Calculated properties

Task: estimate the DFT (PBE) result for Ni5Hg4Ga (P4/m).
Answer: density 12.77 g cm⁻³, mean NN distance 2.595 Å, cell parameter a 7.115 Å, cell length c 2.995 Å and average of the 14 shortest interatomic distances from the Hg site 2.918 Å

Task: estimate the DFT (PBEsol) result for Ga3ScO6 (R3).
Answer: density 5.701 g cm⁻³, mean NN distance 1.946 Å, cell parameter a 5.084 Å, cell length c 13.67 Å and average of the 6 shortest interatomic distances from the Sc site 2.108 Å

Q: What does DFT (PBE) give for In4As3N (P-43m)?
A: The density is 5.650 g cm⁻³, the mean NN distance is 2.424 Å, the cell parameter a is 5.898 Å and the average of the 4 shortest interatomic distances from the N site is 2.285 Å.

Q: What does DFT (PBE) give for B2 CuSc?
A: The density is 5.198 g cm⁻³, the mean NN distance is 2.824 Å, the cell parameter a is 3.261 Å and the average of the 8 shortest interatomic distances from the Sc site is 2.824 Å.
In the lab, it shows a = 3.256 Å (CsCl type, 298 K).

Task: estimate the DFT (PBE) result for Li2Au2Sn2Sb3As (Fmm2).
Answer: density 6.745 g cm⁻³, mean NN distance 2.707 Å, cell parameter a 9.341 Å, unit cell dimension b 9.605 Å, cell length c 11.91 Å and average of the 6 shortest interatomic distances from the Au site 2.792 Å

Task: estimate the rVV10 result for Zr2SnMoS8 (P2/m).
Answer: density 3.980 g cm⁻³, mean NN distance 2.524 Å, cell parameter a 6.493 Å, unit cell dimension b 3.621 Å, cell length c 11.80 Å and β angle of the conventional unit cell 100.8 deg

Q: What does DFT (PBE) give for SrSn2Si2 (P-3m1)?
A: The density is 4.634 g cm⁻³, the mean NN distance is 2.818 Å, the cell parameter a is 4.760 Å, the cell length c is 6.961 Å and the average of the 4 shortest interatomic distances from the Sn site is 2.786 Å.

Q: What does DFT (PBEsol) give for HfTa3 (P-6m2)?
A: The density is 15.96 g cm⁻³, the mean NN distance is 2.912 Å, the cell parameter a is 2.912 Å, the cell length c is 10.22 Å and the average of the 12 shortest interatomic distances from the Ta site is 2.980 Å.

Q: What does DFT (PBE) give for InB2AlN4 (P3m1)?
A: The density is 4.826 g cm⁻³, the mean NN distance is 1.694 Å, the cell parameter a is 2.958 Å, the cell length c is 19.94 Å and the average of the 4 shortest interatomic distances from the B site is 1.722 Å.

Q: What does DFT (PBE) give for elpasolite CLLC?
A: The density is 3.255 g cm⁻³, the mean NN distance is 2.893 Å, the cell parameter a is 10.84 Å and the average of the 2 shortest interatomic distances from the Cl site is 2.710 Å.
When it is measured, a = 10.724 Å (elpasolite (cubic K2NaAlF6 type), powder X-ray diffraction). When Cs2LiLaCl6 (elpasolite, Fm-3m) is measured, the density is 3.3 g/cm³ (single crystal, Ce-doped).

Q: What does DFT (PBE) give for GaBSb2 (Cm)?
A: The density is 6.575 g cm⁻³, the mean NN distance is 2.317 Å, the cell parameter a is 6.176 Å, the unit cell dimension b is 5.006 Å, the cell length c is 5.675 Å and the β angle of the conventional unit cell is 111.1 deg.

Task: estimate the DFT (PBEsol) result for Ba2ZrTiO6 (Fm-3m) (biaxially strained by +0.5% in the (001) plane).
Answer: density 6.220 g cm⁻³, mean NN distance 2.172 Å, d_min(Ti–first shell) 1.970 Å, maximum first-shell bond length around titanium 1.989 Å and strain perpendicular to the (001) plane -0.298 %

Task: estimate the DFT (r2SCAN) result for Zr2WVN4 (Cm).
Answer: density 8.999 g cm⁻³, mean NN distance 2.166 Å, cell parameter a 12.46 Å, unit cell dimension b 2.971 Å, cell length c 5.162 Å and β angle of the conventional unit cell 114.0 deg

Task: estimate the DFT (r2SCAN) result for Ti3TaSi2Ge2 (Pmmm).
Answer: density 7.018 g cm⁻³, mean NN distance 2.603 Å, cell parameter a 3.641 Å, unit cell dimension b 4.566 Å, cell length c 7.485 Å and average of the 12 shortest interatomic distances from the Ta site 2.837 Å

Q: What does DFT (PBEsol) give for Fe2OTe (R-3m) (remark: not the ground state)?
A: The density is 7.687 g cm⁻³, the mean NN distance is 2.282 Å, the cell parameter a is 3.356 Å, the cell length c is 16.96 Å and the average of the 6 shortest interatomic distances from the Te site is 2.752 Å.

Q: What does DFT (PBEsol) give for ordered Zr0.5Ti0.5O2 (P-4m2)?
A: The density is 5.403 g cm⁻³, the mean NN distance is 1.986 Å, the cell parameter a is 3.483 Å, the cell length c is 5.147 Å and the average of the 4 shortest interatomic distances from the Zr site is 2.015 Å.
When Zr0.5Ti0.5O2 (orthorhombic, Pbcn) is measured, the density is 5.06 g/cm³.

Task: estimate the DFT (PBE) result for Ga4N (Pm-3m).
Answer: density 5.821 g cm⁻³, mean NN distance 2.367 Å, cell parameter a 4.372 Å and mean radius of the first coordination shell around the gallium site 2.789 Å

Task: estimate the DFT (PBEsol) result for HfNbSe4 (P-4m2).
Answer: density 7.430 g cm⁻³, mean NN distance 2.628 Å, cell parameter a 4.499 Å, cell length c 6.486 Å and mean radius of the first coordination shell around the selenium site 2.975 Å

Task: estimate the DFT (PBEsol) result for In3AlN2Sb2 (Pmm2).
Answer: density 6.090 g cm⁻³, mean NN distance 2.268 Å, cell parameter a 3.300 Å, unit cell dimension b 4.289 Å, cell length c 12.39 Å and average of the 2 shortest interatomic distances from the In site 2.235 Å

Q: What does PBE+D3(BJ) give for ordered WSe1.5Te0.5 (Pmm2)?
A: The density is 9.638 g cm⁻³, the mean NN distance is 2.567 Å, the cell parameter a is 3.335 Å, the unit cell dimension b is 13.12 Å and the cell length c is 5.768 Å.

Q: What does DFT (PBE) give for Ag2TaNbO6 (R3)?
A: The density is 7.767 g cm⁻³, the mean NN distance is 2.033 Å, the cell parameter a is 5.570 Å, the cell length c is 13.98 Å and the average of the 6 shortest interatomic distances from the Ag site is 2.609 Å.

Task: estimate the DFT (PBEsol) result for IrAgCu (P3m1).
Answer: density 14.35 g cm⁻³, mean NN distance 2.624 Å, cell parameter a 2.702 Å, cell length c 6.657 Å and average of the 12 shortest interatomic distances from the Ir site 2.715 Å

Task: estimate the DFT (PBE) result for Sr2ZrSnO6 (P4/mmm).
Answer: density 5.614 g cm⁻³, mean NN distance 2.231 Å, cell parameter a 4.156 Å, cell length c 8.242 Å and average of the 12 shortest interatomic distances from the Sr site 2.930 Å

Task: estimate the DFT (PBEsol) result for cubic aluminum phosphide ([110] axis strained uniaxially by -0.8%).
Answer: density 2.364 g cm⁻³, mean NN distance 2.362 Å, d_min(Al–first shell) 2.362 Å, maximum first-shell bond length around aluminum 2.367 Å and average lateral strain 0.210 %
In the lab, unstrained AlP (cubic, F-43m) shows a density of 2.4 g/cm³ (300 K).